Calculated properties

crystal  symmetry  case  method  remark  surface energy [J/m²]
CsCl-type ZnSc  -  (110)-oriented surface, t_film = 7.0 Å  LDA  -  1.55
Co3AlSi5  C2/c  (100) surface, 11.4 Å film  GGA-PBEsol  -  1.94
cubic FeYF6  Fm-3m  (001)-oriented surface, t_film = 4.1 Å  r²SCAN  -  0.78
monoclinic La6GeTe3S2  C2/m  (010)-oriented surface, t_film = 6.4 Å  r2SCAN+D3(BJ)-ATM+SOC  doubtful: it includes the strain energy of another functional's geometry  0.94
orthorhombic GaZr3N  Cmcm  (110)-oriented surface, t_film = 9.7 Å  GGA-PBEsol  -  2.27
tetragonal In4AgAu  P4/mmm  (101)-oriented surface, t_film = 11.3 Å  PET-MAD-S 1.6 (machine-learned potential)  -  0.62
tetragonal MoZr2Ge2  P4/mbm  (100)-oriented surface, t_film = 10.2 Å  r²SCAN  -  2.36
monoclinic Sn4Pt3  C2/m  (110)-oriented surface, t_film = 8.0 Å  HSE  doubtful: it includes the strain energy of another functional's geometry  1.10
tetragonal PdRuTi4  P4/mmm  (101)-oriented surface, t_film = 8.7 Å  WC  doubtful: it includes the strain energy of another functional's geometry  2.55
rhombohedral InRuZr6  R-3  (10-10)-oriented surface, t_film = 4.7 Å  r²SCAN  -  1.52
MgYNi2Si2  P-3m1  (11-20) surface, 6.0 Å film  GGA-PBEsol  -  1.67
CoPtCu2  I-4m2  (100) surface, 7.4 Å film  SCAN+rVV10  doubtful: it includes the strain energy of another functional's geometry  1.76
hexagonal CrBa3N3  P63/m  (0001)-oriented surface, t_film = 8.1 Å  WC  doubtful: it includes the strain energy of another functional's geometry  0.73
trigonal Zn2BeSe2Te  P3m1  (11-20)-oriented surface, t_film = 8.0 Å  GGA-PBEsol  -  0.43
monoclinic InPdBa  C2/m  (010)-oriented surface, t_film = 4.7 Å  r²SCAN  -  0.78
KGdS2  R-3m  (11-20) surface, 4.0 Å film  GGA-PBEsol  -  0.59